First-principles data

- orthorhombic antimony(III) selenide, Na interstitial: HSE closest sodium–selenium distance, charge state +1 2.88 Å